Computed values

With DFT-HSE06, we obtain for Bi3Mg4 [I-43d] a density of states within about 0.4 eV of the Fermi level of 0.464 states/eV per atom. Calculations on the point defect V(Sn)^{0} (8-fold site) in AgAu3Cu2Sn2 [Pm] (32-atom host supercell) with optB88-vdW yield a density of states within about 0.4 eV of the Fermi level of 0.338 states/eV per atom. Calculations on C6Nb3Si2W [P3m1] with DFT-PBEsol yield a density of states within about 0.4 eV of the Fermi level of 0.451 states/eV per atom. With DFT-PBEsol, we obtain for the point defect Au(Ru) (site 4 of 6) in Co3MoRu6 [P3m1] (doped with 16.7% gold) a density of states within about 0.4 eV of the Fermi level of 1.074 states/eV per atom, a spin polarisation near the Fermi level of -7.02 %, a net spin moment of the cell of 3.541 μB and a largest spin moment on one atom of 1.439 μB. Calculations on the point defect Li(Ag) in Ag2La5Sb [I4/mcm] (1-in-8 replacement) with DFT-HSE06 yield a density of states within about 0.4 eV of the Fermi level of 0.926 states/eV per atom. Calculations on the point defect Zn(Al) in Al2CuIr [Fm-3m] (1-in-16 replacement) with AM05 yield a density of states within about 0.4 eV of the Fermi level of 0.368 states/eV per atom. Calculations on GaMnNbRu [F-43m] with DFT-r2SCAN yield a density of states within about 0.4 eV of the Fermi level of 0.672 states/eV per atom, a spin polarisation near the Fermi level of -90.00 % and a largest spin moment on one atom of 1.313 μB. Calculations on MoNbS8Zr2 [Imm2] with rMS-RPBEl yield a density of states within about 0.4 eV of the Fermi level of 0.298 states/eV per atom. With DFT-r2SCAN, we obtain for the point defect V(Pt)^{0} (site 3 of 4) in Cu2MoPt9 [P4/mmm] (48-atom host supercell) a density of states within about 0.4 eV of the Fermi level of 0.916 states/eV per atom. Calculations on the point defect Zr(Hf) in Hf4PSi [P4/mcc] (1-in-16 replacement) with DFT-r2SCAN yield a density of states within about 0.4 eV of the Fermi level of 0.360 states/eV per atom. Calculations on the point defect V(Ba)^{0} in Ba2MoO6Zr [I4/mmm] (30-atom host supercell) with DFT-PBEsol yield a density of states within about 0.4 eV of the Fermi level of 0.333 states/eV per atom, a spin polarisation near the Fermi level of 3.87 %, a net spin moment of the cell of 0.273 μB and a largest spin moment on one atom of 0.208 μB. Calculations on IrLa3O7 [Cmcm] with DFT (LDA) yield a density of states within about 0.4 eV of the Fermi level of 0.496 states/eV per atom, a spin polarisation near the Fermi level of -18.36 % and a largest spin moment on one atom of 0.796 μB. Calculations on TaV2Ga [P4/mmm] with DFT (LDA) yield a density of states within about 0.4 eV of the Fermi level of 0.867 states/eV per atom. With HSEsol, we obtain for a neutral Ar interstitial in Ti8CN4 [R-3m] (26-atom cell) a density of states within about 0.4 eV of the Fermi level of 0.403 states/eV per atom. With DFT-PBEsol, we obtain for the point defect In(Ga)^{0} (site 3 of 3) in Ba2Ga4In3Sn [P-4m2] (30-atom host supercell) a density of states within about 0.4 eV of the Fermi level of 0.336 states/eV per atom. Calculations on the point defect Sr(Ti) (15-fold site) in Ge3Ti5 [P63/mcm] (1-in-20 replacement) with DFT-PBEsol yield a density of states within about 0.4 eV of the Fermi level of 0.755 states/eV per atom.